First-principles data

When bismuth sulphide (R-3m) (ε_biax = +1.5% in the (0001) plane) is calculated with r²SCAN+D3(BJ), the lattice constant a is 4.073 Å, the lattice constant c is 27.61 Å, the density is 6.457 g/cm³, the mean distance to the nearest neighbour is 2.785 Å, the shortest distance from Bi to its first shell of neighbours is 2.735 Å and the longest distance from Bi to its first shell of neighbours is 2.986 Å. When unstrained Bi2S3 (orthorhombic, Pnma) is measured, the density is 6.78 g/cm³ (298 K).
When AlIn2P3 (P3m1) is calculated with DFT-PBE (remark: without LO-TO splitting), the top optical phonon is 416 cm-1.
When CuZn4MgO6 (P3m1) is calculated with RPBE, the net moment is 0.04 μB/atom.
We ran DFT-PBEsol on HfSi2O6 (C222) ((100) biaxial strain, ε∥ = -2.4%, ε⊥ = 0) and found that its mean electron mass is 0.56 m_e.